Calculated properties

monoclinic HfO2, defect pair of O-site N and an O vacancy, on the O site with 4 Hf neighbours at a mean 2.20 Å and the O site with 3 Hf neighbours at a mean 2.08 Å, net spin 0 μB at charge +1 and 1 μB at charge 0; DD-r2SCAN; mass-weighted displacement ΔQ between the charge states (+1/0): 3.45 amu^½ Å; largest displacement of an atom between the charge states (+1/0): 0.17 Å
α-Al2O3, Mo in an interstitial position, net spin 1 μB at charge +1 and 0 μB at charge 0; HISS; mass-weighted displacement ΔQ between the charge states (+1/0): 0.99 amu^½ Å; largest displacement of an atom between the charge states (+1/0): 0.07 Å
4H-SiC in P6_3mc, defect pair of Si-site vanadium and a Si vacancy, on the hexagonal site of Si and the quasi-cubic site of Si, net spin 1 μB at charge 0 and 2 μB at charge -1; DFT-HSE06 (remark: the same atoms are lower as another defect; the spin is unsure; may be a broken-symmetry spin state); mass-weighted displacement ΔQ between the charge states (0/-1): 0.72 amu^½ Å; largest displacement of an atom between the charge states (0/-1): 0.07 Å
wurtzite AlN in P63mc, Ca on Al's site next to interstitial H, net spin 0 μB at charge 0 and 1 μB at charge -1, in a metastable form at charge -1; DD-r2SCAN (remark: one charge is never the lowest (negative U)); mass-weighted displacement ΔQ between the charge states (0/-1): 1.61 amu^½ Å; largest displacement of an atom between the charge states (0/-1): 0.63 Å